Al5InN6 in C2/m, #12 by r2SCAN0 => calculated band-gap energy 6.01 eV